Simulation summary

formula	symmetry	functional	remark	net spin moment [μB/atom]
trigonal yttrium oxyfluoride	-	r²SCAN	-	0.0
LiTe<sub>2</sub>V	C2/m, #12	r2SCAN+rVV10	-	0.5
SrLaTe2	R-3m	r²SCAN	-	0.0
CuFe<sub>3</sub>Pd<sub>4</sub>	P4/mmm, #123	r²SCAN	the magnetic order is undecided	1.3
perovskite KVF3	Pm-3m	r2SCAN+U	-	0.0
ordered HgTe<sub>0.75</sub>Se<sub>0.25</sub>	Pmn2<sub>1</sub>, #31	r2SCAN+rVV10	-	0.0
Ag<sub>2</sub>O<sub>14</sub>Sr<sub>9</sub>Zn<sub>4</sub>	C2/m, #12	HSE06	-	0.0
Cr<sub>2</sub>S<sub>4</sub>Ti	C2/m, #12	r²SCAN	the magnetic order is undecided	1.1
ordered K<sub>0.5</sub>Li<sub>0.5</sub>FeSi<sub>2</sub>O<sub>6</sub>	C2, #5	r2SCAN+U	-	0.0
MgO<sub>3</sub>Pb	R-3, #148	r²SCAN	-	0.0
As<sub>4</sub>CoFe	P2/m, #10	r²SCAN	the magnetic order is undecided	0.0
Ba<sub>3</sub>O<sub>6</sub>V	Cmc2<sub>1</sub>, #36	r2SCAN+U	the magnetic order is undecided	0.1
Zn2V3O8	P63mc	r2SCAN+U	the magnetic order is undecided	0.2
Nd2Co3Al9	Cmcm	r²SCAN	4f moments left out	0.0
BiCeNi	F-43m, #216	r²SCAN	the magnetic order is undecided	0.3
beta-brass (CuZn)	Pm-3m	r²SCAN	-	0.0
Ca<sub>7</sub>Na	Fm-3m, #225	r²SCAN	-	0.0
Al<sub>2</sub>O<sub>4</sub>Sn	Ama2, #40	r²SCAN	-	0.0
Ag<sub>4</sub>Au<sub>7</sub>Pd	P-1, #2	r²SCAN	-	0.0
AsK<sub>2</sub>Na	P6<sub>3</sub>/mmc, #194	r2SCAN+rVV10	-	0.0
Co<sub>2</sub>Na<sub>4</sub>O<sub>5</sub>Rb<sub>2</sub>	P4<sub>2</sub>/mnm, #136	r2SCAN+rVV10	-	0.0
In<sub>3</sub>OY<sub>6</sub>	Cmc2<sub>1</sub>, #36	r²SCAN	-	0.0
ordered GaAs<sub>0.75</sub>P<sub>0.25</sub>	P-43m, #215	r2SCAN+rVV10	-	0.0
Cu<sub>3</sub>Mn	Pm-3m, #221	r²SCAN	-	0.0
IrMg<sub>3</sub>O<sub>6</sub>	R3, #146	r²SCAN	the magnetic order is undecided	0.0
CaLa2Ag4Al7	Immm	r²SCAN	-	0.0
PdSnY<sub>2</sub>	Fm-3m, #225	r2SCAN+rVV10	-	0.0
Sr3P6O6N8	P-3	r²SCAN	-	0.0
Ba<sub>2</sub>SiTe<sub>4</sub>	P2<sub>1</sub>/m, #11	r2SCAN+rVV10	-	0.0
Ni<sub>3</sub>O<sub>8</sub>	R-3, #148	r²SCAN	-	0.1
CdCo<sub>3</sub>N	Pm-3m, #221	r²SCAN	-	0.8
ordered GeTe<sub>0.75</sub>S<sub>0.25</sub>	P2/c, #13	r2SCAN+rVV10	-	0.0